Computed values

Task: estimate the r²SCAN result for substitutional Ni on the Si sublattice at the Σ5 (310)/[001] STGB in fluorite CoSi<sub>2</sub> (solute at its minimum-energy site, area per solute 0.89 nm²).
Answer: closest Ni-Si separation at the solute atom 2.27 Å, closest Ni-Co separation at the solute atom 2.41 Å, Bader charge of solute Ni -0.60 e and volume of the Voronoi polyhedron around the Ni solute 13.6 Å3